First-principles data

[DFT-LDA] In3 S2 [No. 12]: density of states within about 0.4 eV of the Fermi level = 0.234 states/eV per atom
[WC] Ag1 Au6 Cu1 Sc4 [No. 107]: density of states within about 0.4 eV of the Fermi level = 0.354 states/eV per atom
[MS1] HfSi5C4Ge2 [P3m1]: density of states within about 0.4 eV of the Fermi level = 0.204 states/eV per atom
[r²SCAN+rVV10] Li1 Ni1 Pd6 Pt4 [No. 139]: density of states within about 0.4 eV of the Fermi level = 1.067 states/eV per atom, spin polarisation near the Fermi level = -25.40 %, largest spin moment on one atom = 1.126 μB